First-principles data

| compound | system | functional | remark | result |
|---|---|---|---|---|
| Si-Si oxidation in SiH2(SiH3)-SiH3 (Si cluster model) by aqueous H2O2 + HF | 3 more explicit waters, c(etchant) = 1 mol/L, etchant preassembled, oxidation in one step | PBE0-D3(BJ)/SMD//B3LYP-D4 | this method missed its lab check; the change with temperature is unreliable | log10 of the per-bond transition state theory rate in s⁻¹ at 80 °C with 1 M preformed etchant complex -5.4 |
| reaction of H3O⁺(aq) with the V2O5 model cluster VO(OH)2-OVO(OH)2 that hydrolyzes the V–O bond | 3 more waters included explicitly, 1 mol dm⁻³ etchant, proceeds by hydrolysis | LC-ωPBE-D3(BJ)/SMD//B3LYP-D4 | this method missed its lab check; the change with temperature is unreliable; probably too high, as the hydronium must stay beside the bond; the metal has fewer neighbors than in many solids, so may react far more easily than its film; the metal may hold too few waters; ωB97M-V's barriers on metals are below measured ones; forms with a further bridge, which can be much lower, were left out | lg(k/s⁻¹) per bond from Eyring theory at 80 °C and c(etchant) = 1 mol/L 1.0; lg(k/s⁻¹) per bond from Eyring theory at 160 °C and c(etchant) = 1 mol/L 1.1 |
| OH⁻-induced splitting of the Si–O bond in the borosilicate glass model SiF3-OB(OH)2 under aqueous conditions | microsolvated by 3 extra waters, 1 mol/L etchant, associative route | PBE0-D3(BJ)/SMD//B3LYP-D4 | this method missed its lab check; the change with temperature is unreliable | lg(k/s⁻¹) per bond from Eyring theory at 80 °C and c(etchant) = 1 mol/L 3.5 |
| the aqueous cleavage of the Ge-Si bond of Ge(OSiH3)2(SiH3)-SiH3 (a cluster model of SiGe under its native oxide) by F⁻ | 3 further explicit waters, etchant at 1 mol/L, associative path | ωB97M-V/C-PCM//B3LYP-D4 | this method missed its lab check; the change with temperature is unreliable; B3LYP-D4 and ωB97M-V disagree, so the saddle may be misplaced; ωB97M-V's barriers for Ge and SiGe are far above those from measured etch rates | lg(k/s⁻¹) per bond from Eyring theory at 80 °C and c(etchant) = 1 mol/L -7.6 |
| the aqueous cleavage of the Si-O bond of Si(OSiH3)F2-OSiH3 (a cluster model of SiO2) by HF2⁻ with NH4⁺ | 3 further explicit waters, etchant at 1 mol/L, its parts already together, associative path | LC-ωPBE-D3(BJ)/SMD//B3LYP-D4 | this method missed its lab check; the change with temperature is unreliable | log10 of the per-bond transition state theory rate in s⁻¹ at 80 °C with 1 M preformed etchant complex 5.6 |
| aqueous cleavage of the Si-C bond of Si(OH)3-CH2Cl (a cluster model of a low-k film, as made or after a plasma) by HF2⁻ | microsolvated by 3 extra waters, 1 mol/L etchant, associative route | DLPNO-CCSD(T)/CBS//B3LYP-D4 plus ωB97M-V/SMD solvation | this method missed its lab check; the change with temperature is unreliable | lg(k/s⁻¹) per bond from Eyring theory at 80 °C and c(etchant) = 1 mol/L -8.0 |
| the aqueous oxidation of the Ge-Sn bond of GeH3-SnH3 (a cluster model of GeSn) by H2O2 | 3 further explicit waters, etchant at 1 mol/L, one-step oxidation | LC-ωPBE-D3(BJ)/SMD//B3LYP-D4 | this method missed its lab check; the change with temperature is unreliable | lg(k/s⁻¹) per bond from Eyring theory at 80 °C and c(etchant) = 1 mol/L -15.2 |
| cleavage of the SiH-Si backbond by OH⁻ in water at a corner of the H-capped Si10 cage model of Si(111) | direct reaction in 1 M etchant without forming an adduct, 3 extra explicit solvent waters | r2SCAN-D4/SMD//B3LYP-D4 | this method missed its lab check; the change with temperature is unreliable | lg(k/s⁻¹) per bond from Eyring theory at 80 °C and c(etchant) = 1 mol/L 1.9 |
| the aqueous cleavage of the Si-O bond of SiF3-OSiH3 (a cluster model of SiO2) by H2F3⁻ | 3 further explicit waters, etchant at 1 mol/L, associative path | r2SCAN-D4/SMD//B3LYP-D4 | this method missed its lab check; the change with temperature is unreliable | lg(k/s⁻¹) per bond from Eyring theory at 80 °C and c(etchant) = 1 mol/L 8.3 |
| aqueous oxidation of the Si-Si bond of Si(SiH3)(NH2)(OH)-SiH3 (a cluster model of silicon with nitrogen) by HO2⁻ | 3 extra explicit H2O, [etchant] = 1 M, multistep oxidation pathway | DLPNO-CCSD(T)/CBS//B3LYP-D4 plus ωB97M-V/SMD solvation | this method missed its lab check; the change with temperature is unreliable | lg(k/s⁻¹) per bond from Eyring theory at 80 °C and c(etchant) = 1 mol/L 7.7 |
| Si-Si bond cleavage in SiF3-SiH3 (a cluster model of silicon) by HF2⁻ in aqueous solution | microsolvated by 3 extra waters, 1 mol/L etchant, associative route | PBE0-D3(BJ)/SMD//B3LYP-D4 | this method missed its lab check; the change with temperature is unreliable | lg(k/s⁻¹) per bond from Eyring theory at 80 °C and c(etchant) = 1 mol/L 3.3 |
| splitting by OH⁻ dissolved in water of the Si-Si bond between adjacent SiH2 units of the ring SiH2(SiH2)3 (a cluster standing in for amorphous silicon) | direct reaction in 1 M etchant without forming an adduct, 3 extra explicit solvent waters | LC-ωPBE-D3(BJ)/SMD//B3LYP-D4 | this method missed its lab check; the change with temperature is unreliable | lg(k/s⁻¹) per bond from Eyring theory at 80 °C and c(etchant) = 1 mol/L 2.7 |